Simulation summary

Within TASK, a carbon-for-nitrogen substitution (5-fold site) in Ca$_3$MnN$_3$ (No. 63) (1 in 12) is found to have a net magnetic moment of the simulation cell (spin only) of 1 μB and a maximum spin magnetic moment on a single atom of 2.143 μB. Within r2SCAN+SOC, a nitrogen-for-oxygen substitution (4-fold site) in SrPuO$_4$ (No. 166) (1 in 16) is found to have a net magnetic moment of the simulation cell (spin only) of 6.745 μB, a maximum spin magnetic moment on a single atom of 2.298 μB and a largest magnitude of the atomic orbital moment μ$_L$ of 1.300 μB. Within DFT-PBEsol, a neutral Sc-on-Zn antisite in ScZnCrO4 (Imma) (28-atom cell) (remark: doubtful) is found to have a net magnetic moment of the simulation cell (spin only) of 0.001 μB and a maximum spin magnetic moment on a single atom of 2.549 μB. Within DFT-r2SCAN, a cobalt-for-tantalum substitution in tantalum tetratelluride (No. 15) (1 in 6) (remark: doubtful: the moment doesn't fit the electron count, so bands are partly filled on this k-mesh) is found to have a net magnetic moment of the simulation cell (spin only) of 3.224 μB and a maximum spin magnetic moment on a single atom of 2.179 μB. Within PBEsol+SOC, a neutral hydrogen vacancy (1-fold site) in BaMg$_2$FeH$_8$ (No. 164) (36-atom cell) is found to have a net magnetic moment of the simulation cell (spin only) of 0.999 μB, a maximum spin magnetic moment on a single atom of 0.546 μB and a largest magnitude of the atomic orbital moment μ$_L$ of 0.023 μB. Within TM, a fluorine-for-oxygen substitution (site 1 of 3) in K$_2$SrTa$_2$O$_7$ (No. 139) (1 in 14) (remark: doubtful) is found to have a net magnetic moment of the simulation cell (spin only) of 0.250 μB and a maximum spin magnetic moment on a single atom of 0.052 μB. An oxygen-for-nitrogen substitution (site 6 of 7) in Hf$_5$ZrVN$_7$ (No. 160) (4.76% O) was studied in DFT-HSE06, where its net magnetic moment of the simulation cell (spin only) equals 7.167 μB and its maximum spin magnetic moment on a single atom equals 2.077 μB. Within vdW-DF-C09, a titanium-for-scandium substitution (site 2 of 3) in Sc$_3$In$_2$AlN$_6$ (No. 25) (1 in 12) (remark: doubtful) is found to have a net magnetic moment of the simulation cell (spin only) of 0.345 μB and a maximum spin magnetic moment on a single atom of 0.111 μB. Within DFT-HSE06, Sr substituting for Ba (site 2 of 2) in Ba3FeSn2O9 (P-3m1) (1 in 9) is found to have a net magnetic moment of the simulation cell (spin only) of 12 μB and a maximum spin magnetic moment on a single atom of 3.764 μB. Within DFT-PBEsol, a germanium-for-phosphorus substitution (site 3 of 3) in In$_4$P$_2$AsSb (No. 25) (1 in 8) (remark: doubtful) is found to have a net magnetic moment of the simulation cell (spin only) of 0.358 μB and a maximum spin magnetic moment on a single atom of 0.056 μB. A neutral gallium vacancy (site 3 of 5) in In$_3$Ga$_5$Se$_8$ (No. 156) (64-atom cell) was studied in SCAN+rVV10 (remark: doubtful: the moment doesn't fit the electron count, so bands are partly filled on this k-mesh), where its net magnetic moment of the simulation cell (spin only) equals 0.805 μB and its maximum spin magnetic moment on a single atom equals 0.068 μB. Within DFT-PBEsol, a sodium-for-calcium substitution in orthorhombic calcium stannate (1 in 8) is found to have a net magnetic moment of the simulation cell (spin only) of 0.965 μB and a maximum spin magnetic moment on a single atom of 0.120 μB. Within TASK, neutral H(i) in trigonal ThNa2F6 (P321, no. 150) (27 atoms per supercell) is found to have a net magnetic moment of the simulation cell (spin only) of 1 μB and a maximum spin magnetic moment on a single atom of 0.457 μB. Within DFT-r2SCAN, a selenium-for-nitrogen substitution (next to 2 P) in wurtzite-derived Mg$_2$PN$_3$ (1 in 18) is found to have a net magnetic moment of the simulation cell (spin only) of 1 μB and a maximum spin magnetic moment on a single atom of 0.096 μB. A neutral H interstitial in K3NiO2 (P41212) (24-atom cell) was studied in r2SCAN+rVV10, where its net magnetic moment of the simulation cell (spin only) equals 5 μB and its maximum spin magnetic moment on a single atom equals 1.267 μB. Zn substituting for Pd (site 3 of 3) in Co4Pd3Ni3 (P3m1) (11.1% Zn) was studied in DFT-PBEsol (remark: doubtful: differences from other cells or methods may come from unequal k-meshes, smearings or other settings), where its net magnetic moment of the simulation cell (spin only) equals 28.94 μB.